threefold-coordinated Si atom with one dangling bond and three Si neighbours, near the interface between Al2O3 and Si(001), interface 2 (lower Si(001) face in contact with Al2O3), 0.6 Å into the Si / TASK (remark: one site in one model; the same calculation in HSE06 failed its lab check) / ε(0/-1) − E_VBM, Si 0.39 eV
a 3-atom Cu cluster on Si(100)-(2×1), with one NH2 and one H on each dimer, and every NH2 on the same side of the row, lowest flat-lying form / r2SCAN+rVV10 (remark: may include a change of the surface itself; an atom lies within the surface; the flat form may be barely stable, or a saddle) / d_min(Cu-Cu) in the cluster 2.30 Å / closest contact with a surface H atom 1.84 Å / Q_Bader of the cluster 0.44 e / Hirshfeld-partitioned net spin moment on the supported cluster 0.0 μ_B / adhesion energy of the cluster to the support, without cluster relaxation energy (positive = attractive) 4.71 eV
gas-phase reaction BMe2(OAc) → BMe2 + OAc / PBE0-D3(BJ) (remark: not checked against measurements) / BDE_298 535.7 kJ mol⁻¹ / entropy of reaction at 298 K and 1 bar 209 J/(mol K)
amorphous In-Ga-Zn oxide (In:Ga:Zn = 1:1:4), In atom (neighbours O at 2.10, 2.11, 2.16, 2.24 and 2.25 Å; nearest metal Zn at 3.12 Å; 4.42 Å from the defect) at an O vacancy (charge +1; the missing O was bonded to 2 Ga and 2 Zn; nearest metals Ga at 1.8 Å, Ga at 1.9 Å, Zn at 2.5 Å, Zn at 2.7 Å and Zn at 3.3 Å) / LAK on r2SCAN geometries (remark: a learned potential made the glass; it may ionize in a larger cell; this form is never the stable one in HSE06) / N_s↑ − N_s↓ in the atom's PAW sphere 0.010 electrons / l = 1 projected spin population in the atom's PAW augmentation sphere 0.006 electrons / on-site d spin population (PAW sphere) 0.001 electrons
bare (0001) face of ruthenium, tricarbonyl(trimethylenemethane)ruthenium adsorbed on a full inhibitor layer of butylamine (bound by BuNH2 → C4H10N* + ½ H2; 2.5 per nm²), cell footprint 1.57 nm² / r2SCAN+rVV10 (remark: it binds more strongly between the inhibitors) / minimum distance between hydrogen atoms of the molecule and hydrogen atoms of the inhibitors 2.08 Å / elevation of the precursor's Ru above the highest non-hydrogen atom of the undisturbed layer 1.7 Å / Bader charge of the adsorbate -0.04 e
amorphous InGaZnO_x (In/Ga/Zn molar ratio 2/2/1), O atom (bonded to 3 In; 3.83 Å from the defect) at interstitial H (charge -1; as H on metal; nearest metals In at 1.9 Å, In at 2.0 Å, Ga at 2.6 Å, Ga at 3.1 Å and In at 3.1 Å) / DFT-r2SCAN (remark: such values missed their lab check; a learned potential made the glass; usually not the lowest form at this charge) / electric quadrupole coupling constant C_Q of the O-17 nucleus 3.46 MHz / asymmetry parameter of the nuclear quadrupole interaction 0.18
three-coordinated Si defect (2 × N, 1 × O neighbors) near the interface of Si(001) with Si4O5N2, 4.1 Å into the amorphous Si4O5N2 from interface 1, total charge 0, reaction: Si-H + H′2 → Si-H′ + HH′ / r2SCAN + harmonic transition-state theory (remark: one path at one site in one model; only H's modes are counted; no tunnelling; not checked against measurements) / hydrogen-to-deuterium isotope effect on the forward reaction rate at 125 °C 1.8 / hydrogen-to-deuterium isotope effect on the forward reaction rate at 400 °C 1.9 / k_r,H/k_r,D at 125 °C 1.7 / k_r,H/k_r,D at 400 °C 1.9
coherent epitaxial Zn film on Ta(100) / rev-vdW-DF2 (remark: the same calculation in r2SCAN+rVV10 missed its lab check on wetting) / film growth energy per atom for ML 1 with unstrained bulk metal as the reference (negative sign = wetting) -0.75 eV / energy change per atom on transferring metal from its unstrained bulk to monolayer 2 -0.09 eV / energy change per atom on transferring metal from its unstrained bulk to monolayer 3 -0.02 eV / Δγ for the first monolayer, bulk-metal reference -1.11 J m⁻² / E_b per atom at 1 ML vs. free atoms (positive = bound) 1.86 eV / energy per atom to bury the first monolayer beneath the top substrate layer 1.52 eV